| Formula | System | Theory | Remark | Energy of the pair of substitutional Ta and a vacancy on Rh sites above the most stable state of Ta there [eV] |
|---|---|---|---|---|
| lateral Ta diffusion within the coincidence-lattice interface of Rh(111) on Ti-terminated TiN(111) | 16:13 coincidence cell, rotation angle 13.9°, TiN strained by -0.4% and -0.4% | RPBE | the same calculation in r2SCAN missed its lab check; an idealized interface; metastable, as the host can rebuild around the defect | 1.24 |